First-principles data

CdAlPSe [R3m] was studied in r²SCAN, where its mass per unit volume equals 4.32 g/cc, its decomposition energy ΔE<sub>d</sub> (compound minus competing phases) equals 58 meV atom⁻¹ and its crystal binding energy relative to isolated atoms equals 3.34 eV per atom.
Within LDA, C<sub>6</sub>CoN<sub>6</sub>Y [P6<sub>3</sub>/mmc] is found to have a magnetic moment of 0.00 μB/atom.
NbRe<sub>3</sub>Ta<sub>4</sub> [Pmmm] was studied in r²SCAN, where its volume equals 16.6 Å³ per atom.
Within r²SCAN, the CrN<sub>12</sub>Ta<sub>11</sub>(10-1) surface [C2] is found to have a γ<sub>surf</sub> of 2.91 J m-2.
In<sub>8</sub>MnSc<sub>7</sub>Se<sub>16</sub> [C2/m] was studied in HSEsol, where its calculated VBM–CBM gap equals 0.00 eV.
C<sub>16</sub>SrTa<sub>8</sub>Zr<sub>7</sub> [P-1] was studied in r²SCAN, where its volume equals 12.2 Å³ per atom.
Within r2SCAN+rVV10, the HgN<sub>3</sub>(100) surface [P2<sub>1</sub>/c] is found to have a γ<sub>surf</sub> of 0.23 J m-2.
Within r²SCAN, Zr2PTe [R3m] is found to have a mass per unit volume of 6.57 g/cc, a decomposition energy ΔE<sub>d</sub> (compound minus competing phases) of 76 meV atom⁻¹, a crystal binding energy relative to isolated atoms of 5.56 eV per atom and a total density of states (TDOS) at E<sub>F</sub> of 0.52 per eV per atom.